Calculated properties

Calculations on a neutral vacancy on the Nb sublattice (V_Nb) in Nb2AlC MAX phase (32-atom cell, from the pure elements) with vdW-DF-cx (remark: doubtful: it includes the strain energy of another functional's geometry) yield a formation energy of 4.33 eV.